InGaPAs (space group R3m, No. 160), Ge-for-In substitution (Ge_In), 1 in 7
functional: PBE
remark: doubtful
total spin magnetic moment of the cell: 0.239 μ_B
largest local spin magnetic moment μ_spin: 0.027 μ_B

Ta2NbWMo2 (space group Cmm2), (010) surface, 6.9 Å film
functional: r2SCAN+D3(BJ)
remark: doubtful: it includes the strain energy of another functional's geometry
surface energy γ: 3.31 J m-2